Calculated properties

[r2SCAN] Ba₆HfO₈ (Fm3̄m): avg. Bader charge (Ba) = 1.51 e, avg. Bader charge (Hf) = 2.63 e, avg. Bader charge (O) = -1.46 e
[r2SCAN+rVV10] NH₄TcO₄ (I4₁/a): avg. Bader charge (N) = -1.15 e, avg. Bader charge (H) = 0.50 e, avg. Bader charge (Tc) = 2.62 e, avg. Bader charge (O) = -0.87 e